Zn segregated at the Σ3 (112)[1-10] symmetric tilt grain boundary in fcc Ir, on the Ir site under the strongest compression, 1 solute/0.72 nm² by DFT-r2SCAN (remark: this method missed its lab check) => segregation energy relative to a substitutional site in bulk Ir (negative = favorable segregation) 0.19 eV